First-principles data

1. β-Si$_{3}$N$_{4}$, Vac$_{\mathrm{N}}$–Vac$_{\mathrm{Si}}$ center, charge state -1, on the N site with 3 Si neighbors at 1.73 Å and the N site with 3 Si neighbors at 1.73–1.74 Å: r²SCAN (remark: the vacancy's electrons may be shared out unevenly) Bader charge of N (one atom 1.8 Å from the defect's centre) -1.50 e, Bader charge of Si (one atom 1.9 Å from the defect's centre) 3.06 e, Bader charge of N (one atom 2.2 Å from the defect's centre) -2.28 e, Bader charge of Si (one atom 2.3 Å from the defect's centre) 3.07 e, Bader charge of N (one atom 2.5 Å from the defect's centre, the lower in value of 2 sorts there) -2.29 e, Bader charge of N (one atom 2.5 Å from the defect's centre, the higher in value of 2 sorts there) -2.23 e